Simulation summary

SiC (space group F-43m), biaxial tension, εxx = εyy, σzz = 0, z ⊥ (100) / RPBE / mean in-plane true stress (at 12% biaxial strain): 34.6 GPa / mean in-plane true stress (at 14% biaxial strain): 38.2 GPa / mean in-plane true stress (at 16% biaxial strain): 41.2 GPa / mean in-plane true stress (at 18% biaxial strain): 43.6 GPa / mean in-plane true stress (at 20% biaxial strain): 45.4 GPa / mean in-plane true stress (at 22% biaxial strain): 46.8 GPa